α-cristobalite SiO2(101) surface with 4.9 single silanol groups per nm², band of the Hf-O stretch of O bonded to Ge and Hf (mixed with the Ge-O stretch of O bonded to Ge and Hf; one mode per cell) at the reacting site after the step Ge-O-H* + HfCl4 → Ge-O-HfCl3* + HCl (earlier: GeCl4 binds at O-H and loses Cl as HCl, then H2O replaces the grafted group's Cl with OH, releasing HCl (three times)), 1.6 nm² cell by rev-vdW-DF2 (remark: not checked against measurements; the product may have lower forms) => I_IR per cell (E ⊥ surface) 19 km/mol
non-crystalline InGaZnO4, O atom (bonded to 1 In and 2 Ga; 3.49 Å from the defect) at interstitial H (charge +1; as a hydroxyl; nearest metals Ga at 2.5 Å, Ga at 2.5 Å, In at 2.8 Å, In at 2.8 Å and Ga at 3.2 Å) by LAK on r2SCAN geometries (remark: such values missed their lab check; a learned potential made the glass; includes a lasting rearrangement of the glass) => ¹⁷O C_Q 3.25 MHz
aqueous cleavage of the Si-Si bond of SiH(OSiH3)(SiH3)-SiH3 (a cluster model of silicon's native oxide) by water (helped by NH3), 3 further explicit waters, etchant at 1 mol/L, an alternative to the lowest path found, associative path by PBE0-D3(BJ)/SMD//B3LYP-D4 (remark: this method missed its lab check) => Gibbs energy of activation at 25 °C taken as the largest increase from the reactants or any preceding minimum 60.4 kJ/mol
tetragonal PbTiO3, Fe dopant on a Pb site by DD-RSH-CAM => minimum Fe–O interatomic distance in charge state +1 1.92 Å, displacement of Fe from the lattice site in charge state +1 0.93 Å, minimum Fe–O interatomic distance in charge state 0 2.02 Å, displacement of Fe from the lattice site in charge state 0 0.85 Å, minimum Fe–O interatomic distance in charge state -2 2.00 Å, displacement of Fe from the lattice site in charge state -2 1.02 Å
surface reaction Pt(CH3)2(CO)2* → Pt(CH2)(CH3)(CO)2* + H* over PtSi(011), Si-terminated, axes b < a < c, with a preadsorbed Pt density of 17.7 per nm², 1.58 nm² cell by optB88-vdW//rev-vdW-DF2 (remark: the same calculation in rev-vdW-DF2 missed its lab check on clean surfaces' barriers; the surface itself rearranges; only an estimate, as no saddle converged; the clean surface's value is doubtful; it binds differently on the clean surface) => difference in gas-referenced transition-state energy between the covered and clean surfaces (covered − clean) -1.12 eV
non-crystalline In–Ga–Zn oxide with [In]:[Ga]:[Zn] = 3:1:1, O atom (bonded to 2 In and 1 Zn; 3.29 Å from the defect) at an O vacancy with one H 3.9 Å away (charge +1; as H on metal; the missing O was bonded to 1 In and 3 Zn; the metals nearest to the vacant site are Zn at 2.0 Å, Zn at 2.1 Å, Zn at 2.4 Å, In at 2.5 Å and In at 3.0 Å) by LAK on r2SCAN geometries (remark: such values missed their lab check; a learned potential made the glass) => ¹⁷O C_Q 3.20 MHz
amorphous indium-zinc oxide (2:1 In:Zn), In atom (bonded to 5 O; 2.91 Å from the defect) at interstitial H (charge +1; as a hydroxyl; nearest metals In at 2.7 Å, In at 2.8 Å, Zn at 2.8 Å, In at 2.9 Å and In at 3.1 Å) by r²SCAN (remark: such values missed their lab check, which had only other elements; a learned potential made the glass) => nuclear quadrupole interaction constant C_Q(¹¹⁵In) 195 MHz, quadrupolar asymmetry 0.77
homogeneous gas reaction in which WHCl4 and SiH4 swap ligands to yield WH2Cl3 and SiH3Cl by ωB97M-V//ωB97X-D3(BJ) (remark: not checked against measurements; a structure keeps a stray imaginary mode; strong spin-orbit coupling is left out) => Δ_rH(298 K) -15.4 kJ/mol, Gibbs free energy of reaction at 100 °C and 1 bar -25.6 kJ/mol, Gibbs free energy of reaction at 200 °C and 1 bar -28.4 kJ/mol, Gibbs free energy of reaction at 300 °C and 1 bar -31.1 kJ/mol, Gibbs free energy of reaction at 400 °C and 1 bar -33.9 kJ/mol
pre-reaction complex of the gas-phase ligand exchange InH(CH3)2 + AlH3 → InH2(CH3) + AlH2(CH3), singlet by ωB97X-D3(BJ) => aluminum–carbon distance for the bond that the reaction forms 4.05 Å, Mayer bond order of the Al–C bond formed in the reaction 0.00
reaction Ru(CH3)Cp(CO)2* → RuCp(CO)2* + CH3* on Ru(0001) precovered with 1.9 (Cp) per nm², 1.59 nm² cell by rev-vdW-DF2 => Ru-C separation at the saddle point for the dissociating bond 2.46 Å, abs(ν_imag) at the TS, rigid slab 365 1/cm, q_Bader(ads) at the TS -1.24 e, zero-point energy contribution to the forward activation barrier -0.10 eV
ScCl2(py)⁺/Cl⁻ ion pair formed from gas-phase ScCl3(py) by electron impact, e⁻ + ScCl3(py) → ScCl2(py)⁺ + Cl⁻ + e⁻, py: pyridine by PBE0-D3(BJ)//ωB97X-D3(BJ) (remark: not checked against measurements) => minimum energy thermochemically required for the reaction at 0 K 7.41 eV
an O vacancy near the interface of amorphous Y2O3 on amorphous SiO2, 5.6 Å into the amorphous SiO2 from interface 1, at a site bonded to 2 Si by HSE06 (remark: one site in one model; a metastable level; includes a wider rearrangement of the stack; an unsure charge correction; this method missed its lab check) => (+2/+1) charge transition level above the VBM of amorphous Y2O3 2.70 eV, trap level (+2/+1) below E_C of a-Y2O3 2.46 eV, (+2/+1) charge transition level above the VBM of amorphous SiO2 4.12 eV, trap level (+2/+1) below E_C of a-SiO2 3.35 eV
the reaction (Cp)* → cyclo[CCHCHCHCH]* + H* on Sc/Si-terminated ScSi(010) (axes c < a < b) by harmonic transition-state theory on r2SCAN+rVV10//rev-vdW-DF2 (remark: the same calculation in rev-vdW-DF2 missed its lab check on barriers) => base-10 logarithm of the forward reaction rate constant in s⁻¹ at 200 °C -3.5, base-10 logarithm of the forward reaction rate constant in s⁻¹ at 300 °C -0.7, base-10 logarithm of the forward reaction rate constant in s⁻¹ at 400 °C 1.3, log10 of the backward rate constant in site⁻¹ s⁻¹ at 300 °C and unit coverages 2.3
shorted FeCAP made of (111)-oriented Pca21 HfO2 and Ru(0001) electrodes, 6 cation planes thick, hcp Ru strained to fit the film, abrupt single-domain model, polarization counted from cubic fluorite, with 1/2 O removed and 1/2 F added for each outermost cation at its top interface, polarized away from the top interface, planes counted from the interface that the polarization points away from by r2SCAN+rVV10 (remark: not checked against measurements) => local cation–anion polar displacement normal to the interface at cation plane 2 0.18 Å, local cation–anion polar displacement normal to the interface at cation plane 3 0.19 Å, local cation–anion polar displacement normal to the interface at cation plane 4 0.19 Å, local cation–anion polar displacement normal to the interface at cation plane 5 0.18 Å, local cation–anion polar displacement normal to the interface at cation plane 6 0.24 Å
W_Ti substitutional defect in amorphous TiB2, mean over sites by r²SCAN (remark: not checked against measurements; a learned potential made the glass; some hops differ from the host atom's; sites were chosen for an easy hop of the host's atom) => binding energy to a neighboring Ti vacancy (positive = attractive) 0.04 eV, ΔE_a vs Ti self-diffusion, vacancy hop (barrier difference − binding) 0.91 eV
H abstraction from SiH4* forming SiH3* and H* on Ir(111) functionalized with 1.9 acac per nm², 1.61 nm² cell, acac: acetylacetonate by r2SCAN+rVV10//rev-vdW-DF2 (remark: the same calculation in rev-vdW-DF2 missed its lab check on clean surfaces' barriers; the path may rise further; any barrier to entering the layer is left out; only an estimate, as no saddle converged) => apparent activation barrier, referenced to the gas-phase reactant -0.02 eV
Si2Cl6 at the Si-terminated (111) surface of CoSi2 precovered by 1.3 iPr-amd per nm², 1.49 nm² cell, iPr-amd: N,N'-diisopropylacetamidinate by RPBE//rev-vdW-DF2 (remark: the same calculation in rev-vdW-DF2 missed its lab check on clean surfaces) => E_ad (negative = bound) 0.35 eV
amorphous gallium-zinc oxide (1:1 Ga:Zn), O atom (bonded to 1 Ga and 3 Zn; 2.95 Å from the defect) at interstitial H (charge +1; as a hydroxyl; nearest metals Ga at 2.4 Å, Zn at 2.5 Å, Ga at 2.6 Å, Zn at 3.1 Å and Zn at 3.1 Å) by LAK on r2SCAN geometries (remark: such values missed their lab check; a learned potential made the glass; includes a lasting rearrangement of the glass) => ¹⁷O C_Q 1.79 MHz
amorphous indium-gallium oxide (3:1 In:Ga), O atom (neighbours Ga at 1.83 Å (which has 3 O), In at 2.13 Å (5 O), In at 2.13 Å (6 O); 2.98 Å from the defect) at an O vacancy with one H 3.9 Å away (charge 0; as H on metal; the missing O was bonded to 1 In and 2 Ga; the metals nearest to the vacant site are Ga at 1.4 Å, In at 2.2 Å, In at 2.5 Å, In at 2.6 Å and In at 3.6 Å) by r²SCAN (remark: not checked against measurements; a learned potential made the glass; this form is never the stable one in HSE06) => one-third of the trace of the ¹⁷O hyperfine tensor -39.0 MHz, ¹⁷O HFC tensor principal value of least magnitude -27.1 MHz, oxygen-17 principal hyperfine parameter A of intermediate magnitude -27.6 MHz, principal value of A(¹⁷O) with the largest magnitude -62.3 MHz
SiI3* → SiI2* + I* on the Si-terminated (10-11) surface of hexagonal MoSi2 by harmonic transition-state theory on optB88-vdW//rev-vdW-DF2 (remark: the same calculation in rev-vdW-DF2 missed its lab check on barriers; the surface itself rearranges; an adsorbate has partly split; further bonds break past the saddle) => base-10 logarithm of the forward reaction rate constant in s⁻¹ at 200 °C 12.1, base-10 logarithm of the forward reaction rate constant in s⁻¹ at 300 °C 12.2, base-10 logarithm of the forward reaction rate constant in s⁻¹ at 400 °C 12.3
amorphous gallium-zinc oxide (1:2 Ga:Zn), O atom (bonded to 1 Ga and 3 Zn; 3.75 Å from the defect) at an O vacancy (charge 0; the missing O was bonded to 1 Ga and 2 Zn; nearest metals Ga at 1.5 Å, Zn at 1.5 Å, Zn at 2.1 Å, Ga at 3.2 Å and Zn at 3.4 Å) by r²SCAN (remark: not checked against measurements; a learned potential made the glass; with the core hole its sign may differ) => initial-state O 1s core-level binding energy shift relative to the O average in the defect-free film -0.01 eV, O 1s BE shift (initial state only, same atom, defective minus pristine) -0.01 eV
amorphous gallium-zinc oxide (1:5 Ga:Zn), O atom (bonded to 1 Ga and 3 Zn at 1.83 to 2.20 Å), defect-free, quenched sample 3 by HSE06 on r2SCAN geometries (remark: such values missed their lab check; a learned potential made the glass) => ¹⁷O C_Q 5.34 MHz
hydroxylated m-ZrO2(-111) at a bridging OH coverage of 4.5 nm⁻², Ta atom (bonded to 5 N, and to O of the surface) of intact adsorbed Ta(NMe2)5, coverage 0.75 per nm² by HSE06 ΔSCF on r2SCAN+rVV10 geometries (remark: its lab check passed, but had no case like this; its calibration, in a metal, may not carry over; at best metastable, as a reacted form is lower; a bond of the surface opens; less sure for a transition metal in a compound) => Ta 4f7/2 binding energy (referenced to the vacuum level of the adsorbate-free surface, calibrated to one measured line) 28.53 eV
GaN, Mn-Sc pair (Mn_{Ga}–Sc_{Ga}), charge +1, spin 3/2, about Cs symmetry, nucleus: Ga with 4 N at 1.93 to 2.01 Å, 3.15 Å from the atom with the most spin, mean of 2 alike by r2SCAN on HSE06 geometries (remark: the isotropic part lacks core polarization; in a test radical the isotropic part was over 25% off the all-electron value) => ⁶⁹Ga isotropic hyperfine coupling 23.2 MHz, ⁶⁹Ga anisotropic hyperfine parameter b (A∥ = a + 2b) 1.41 MHz